First-principles data

oxygen vacancy near the a-Al2O3/a-InGa3Zn2O8 interface (6.5 Å into the amorphous InGa3Zn2O8 from interface 2, at a site bonded to 1 Ga + 2 In + 1 Zn) was studied in TASK (remark: one site in one model; one charge is only metastable; the glass itself may hold the carrier; a nearby site is lower; a lower state of another sort isn't counted; not converged with the cell's size; a lower structure may be missing; the same calculation in HSE06 missed its lab check), where its E(+2/+1) − E_V, with E_V of amorphous InGa3Zn2O8 equals 2.75 eV. near-interfacial V_O defect with one N atom added, a-HfO2 on a-InGa3Zn2O8 (0.2 Å into the amorphous HfO2 from interface 1) was studied in HISS (remark: one site in one model; the glass itself may hold the carrier; includes a wider rearrangement of the stack; the same calculation in HSE06 missed its lab check), where its E(+3/+2) − E_V, with E_V of amorphous InGa3Zn2O8 equals 3.48 eV and its E(+2/-1) − E_V, with E_V of amorphous InGa3Zn2O8 equals 3.41 eV.